First-principles data

r2SCAN meta-GGA run on gallium mononitride (P6_3mc), wurtzite-type, sheared along [1-100] on (0001) with the remaining stresses relaxed to zero finished: E_strain at shear strain γ = 35.9% = 357.6 meV per atom, E_strain at shear strain γ = 36.8% = 368.7 meV per atom
transition-state theory with Eckart tunneling on PW6B95-D3(BJ)//ωB97X-D3(BJ) run on gas-phase silyl group transfer between SiH2Cl2 and SiHCl3 producing SiHCl2SiCl3 and H2 (remark: not checked against measurements) finished: log10 k at 100 °C (high-pressure limit, k in cm³ molecule⁻¹ s⁻¹) = -51.0, log10 k at 200 °C (high-pressure limit, k in cm³ molecule⁻¹ s⁻¹) = -43.3, log10 k at 300 °C (high-pressure limit, k in cm³ molecule⁻¹ s⁻¹) = -38.2, log10 k at 400 °C (high-pressure limit, k in cm³ molecule⁻¹ s⁻¹) = -34.6
r2SCAN with HSE06 band edges run on alpha-trisilicon tetranitride, sodium-on-silicon substitution, 6c Wyckoff site, 4 N neighbors, mean distance 1.74 Å (remark: an unsure finite-size correction; the host's gap may be too narrow) finished: (2-/3-) defect level above the top of the valence band = 3.38 eV, (2-/3-) defect level below the bottom of the conduction band = 2.75 eV
r2SCAN+rVV10 run on F2 on the hydroxylated (001) facet of anatase-phase TiO2 carrying 4.7 terminal OH groups per nm², non-dissociative adsorption, θ = 0.78 nm⁻² (remark: the real surface's reconstruction is left out; at best metastable, as a reacted form is lower in r2SCAN+rVV10) finished: distortion energy of the surface on adsorption = 0.04 eV, distortion energy of the adsorbate, E_dist,ads = 0.11 eV, interaction term of the adsorption energy, with adsorbate and surface in their deformed geometries = -0.40 eV, nonlocal vdW term of the adsorption energy = -0.09 eV, ΔZPE_ads = 0.02 eV, highest adsorbate harmonic frequency = 697 cm-1
DFT-LDA run on Hf-doped wurtzite AlN with Hf on 6.25% of cation sites and charge-compensating vacancies on 2.08% of cation sites, (0001) film, equibiaxial strain -3%, one SQS realization (Al44Hf3N48), single polarization domain (remark: not checked against measurements) finished: C11 = 405 GPa, C12 = 183 GPa, C13 = 121 GPa, C33 = 401 GPa, C44 = 88 GPa
HSE06-D3//r2SCAN+rVV10 run on AlMe2Cl adsorbed on hydroxylated hexagonal La2O3(0001), with 10.0 OH per nm², coverage 0.83 per nm², intact (remark: not checked against measurements; one of several forms of this termination; counts from the monomer, though the vapour can be largely dimers; the surface is metastable, as it has a lower form) finished: E_ad (negative values indicate attraction to the surface) = -3.02 eV
rev-vdW-DF2 run on loss of one H atom from adsorbed SiHF2 to the surface, forming SiF2* and H*, on Si-terminated MoSi2(112) in the tetragonal phase (remark: not checked against measurements) finished: reaction energy relative to isolated adsorbed species, without coadsorbate interactions = -0.18 eV
HSE06 (partly with r2SCAN force constants) + T-matrix run on germanium, substitutional beryllium, in the q = -2 charge state (remark: not checked against measurements; from a small supercell, whose images affect the defect strongly) finished: ν_res for phonon scattering = 3.7 THz
ωB97M-V//ωB97X-D3(BJ) run on dissociative electron capture by gaseous OsOCl3 to give OsCl3 + O⁻ (remark: not checked against measurements) finished: 0 K thermochemical threshold energy = 3.45 eV
transition-state theory with Eckart tunneling on PW6B95-D3(BJ)//ωB97X-D3(BJ) run on gas-phase reaction Si(CH3)3(OCH3) + SiH(OSiH3)3 → SiH(CH3)3 + Si(OCH3)(OSiH3)3, second reactant: a molecular model of a hydride; surface modeled: silica (remark: not checked against measurements) finished: log10 k at 100 °C (high-pressure limit, k in cm³ molecule⁻¹ s⁻¹) = -31.1, log10 k at 200 °C (high-pressure limit, k in cm³ molecule⁻¹ s⁻¹) = -28.0, log10 k at 300 °C (high-pressure limit, k in cm³ molecule⁻¹ s⁻¹) = -26.0, log10 k at 400 °C (high-pressure limit, k in cm³ molecule⁻¹ s⁻¹) = -24.6
PBE0-D3(BJ)/SMD//B3LYP-D4 run on the aqueous oxidation of the Ge-Si bond of Ge(SiH3)2F-SiH3 (a cluster model of SiGe) by H2O2, 3 further explicit waters, etchant at 1 mol/L, multistep oxidation (remark: this method missed its lab check) finished: G_rel of the reactant complex (RC) at 25 °C, with the infinitely separated reactants set to zero = 27.2 kJ mol⁻¹, ΔG‡(TS1) relative to separated reactants (Si–O formation + 2 H transfers, 25 °C) = 80.8 kJ mol⁻¹, Gibbs energy change on forming the intermediate (bond not yet broken) from the isolated reactants at 25 °C = 78.6 kJ mol⁻¹, Gibbs energy of the second transition state relative to the separated reactants (Ge-O forms, Ge-Si breaks, O-O breaks and 2 H transfers, 25 °C) = 96.0 kJ/mol, ΔG of the product complex vs. separated reactants (25 °C) = -396.9 kJ mol⁻¹
r2SCAN-D4//ωB97X-D3(BJ) run on electron-induced loss of a singly charged iodine cation from gas-phase MnI(CO)5 leaving neutral Mn(CO)5 and 2 free electrons (remark: not checked against measurements; includes a large, rough spin-orbit shift) finished: 0 K thermochemical threshold energy = 12.55 eV